Computed values

clean W(110), HfCl4 adsorbed on a full inhibitor layer of trimethylamine (bound by NMe3 → C3H8N* + ½ H2; 3.4 per nm²), 1.48 nm² supercell, gas pressure 10 Pa by transition-state theory on rev-vdW-DF2//r2SCAN+rVV10 (remark: not checked against measurements; it binds more strongly between the inhibitors; rates may be too high at low temperature; with estimated vibrations) → base-10 logarithm of the equilibrium fractional coverage of the intact adsorbate at 250 °C, without reactions -9.5
amorphous Si3N4 surface with 4.3 NH2 nm⁻² and 4.3 NH nm⁻², MoO2Cl2 adsorbed on a full inhibitor layer of butyltrihydroxysilane (bound by Si(nBu)(OH)3 + NH2* → SiC4H11O3* + NH3; 3.4 per nm²), less one molecule per cell,, 1.16 nm² supercell, gas pressure 10 Pa by transition-state theory on ωB97M-V//r2SCAN+rVV10 (remark: not checked against measurements; one patch of a glass that a learned potential made; the reference layer relaxed to a lower form; the slab has a lower form; with estimated vibrations) → base-10 logarithm of the equilibrium fractional coverage of the intact adsorbate at 400 °C, without reactions -3.8
amorphous SiO2 with 4.1 OH per nm², bis(ethylcyclopentadienyl)ruthenium adsorbed on a full inhibitor layer of trimethoxy(phenyl)silane (bound by SiPh(OMe)3 + H* → SiC8H11O2* + CH4O; 2.1 per nm²), less one molecule per cell,, 1.45 nm² cell, gas at 10 Pa by transition-state theory on r2SCAN+rVV10 (remark: not checked against measurements; one patch of a glass that a learned potential made; the reference layer relaxed to a lower form; the slab has a lower form; with estimated vibrations) → base-10 logarithm of the equilibrium fractional coverage of the intact adsorbate at 250 °C, without reactions -6.0
clean Ru(0001), tetrakis(dimethylamido)hafnium adsorbed on a full inhibitor layer of butylphosphonic acid (bound by BuPO3H2 → PC4H10O3* + ½ H2; 5.7 per nm²), less one molecule per cell,, 1.57 nm² supercell, gas pressure 10 Pa by transition-state theory on optB88-vdW//r2SCAN+rVV10 (remark: not checked against measurements; the reference layer relaxed to a lower form; with estimated vibrations) → base-10 logarithm of the equilibrium fractional coverage of the intact adsorbate at 250 °C, without reactions -7.9